We ran HSE06 on r2SCAN geometries on an O atom (bonded to 2 In and 1 Zn; 2.88 Å from the defect) at an O vacancy (charge +2; the missing O was bonded to 2 In and 1 Zn; nearest metals In at 2.2 Å, In at 2.4 Å, Zn at 2.6 Å, Zn at 3.7 Å and Zn at 3.7 Å) in low-density amorphous InGaZnO4 (5.53 g/cm³) (remark: such values missed their lab check; a learned potential made the glass) and found that its quadrupole coupling C_Q of ¹⁷O is 4.75 MHz.